DFT results

When KBS4O14 (space group Cc) is calculated with r2SCAN, the elastic stiffness constant C44 is 6.9 GPa, the elastic stiffness constant C55 is 5.2 GPa, the elastic stiffness constant C66 is 8.7 GPa, the elastic stiffness constant C15 is 0.3 GPa, the elastic stiffness constant C25 is -0.7 GPa and the elastic stiffness constant C35 is 0.0 GPa.

When CuVF₆ (space group I4/mmm, tetragonal) is calculated with r²SCAN shifted to the HSE06 gap, the real part of the refractive index at 589 nm with the electric field perpendicular to c is 1.55 and the n (E ∥ c, λ = 589 nm) is 1.60.